Crystal	Space group	System	Functional	Remark	Result
Ru3CoAgAl4	Fmm2	+3.6% biaxial strain in the (001) plane	OFR2	doubtful: the average over energy may be far from the value at the Fermi level itself, and can even change the other way	DOS near EF (about ±0.2 eV) 0.419 states/eV per atom
hcp aluminium	P6_3/mmc	-	HSE12s	-	DOS near EF (about ±0.2 eV) 0.362 states/eV per atom; avg. Fermi velocity vF 16.67 10⁵ m/s
Mg2Sn2Se3Te	Amm2	-	rVV10	-	DOS near EF (about ±0.2 eV) 0.038 states/eV per atom
Y5Cu4Ga	P4/mmm	+2.4% uniaxial strain along [001]	optB88-vdW	-	DOS near EF (about ±0.2 eV) 0.662 states/eV per atom
W4Fe	I4/m	-	PBEsol	-	DOS near EF (about ±0.2 eV) 0.683 states/eV per atom; spin polarization P close to the Fermi level 23.86 %; maximum local spin moment 2.103 Bohr magnetons
Pb3Se4	C2/m	-	TM	-	DOS near EF (about ±0.2 eV) 0.539 states/eV per atom
MnFeCo2Ni4	Pmm2	-1.5% biaxial strain in the (001) plane	r2SCAN	-	DOS near EF (about ±0.2 eV) 0.579 states/eV per atom; spin polarization P close to the Fermi level -50.00 %; maximum local spin moment 3.600 Bohr magnetons; E_strained − E_unstrained 1.183 meV per atom; mean in-plane stress σ∥ (positive = tensile) -2.443 GPa
NiAgF4	C2/m	on the lattice of PdAgF4	vdW-DF-C09	-	DOS near EF (about ±0.2 eV) 0.374 states/eV per atom; spin polarization P close to the Fermi level -46.84 %; maximum local spin moment 0.788 Bohr magnetons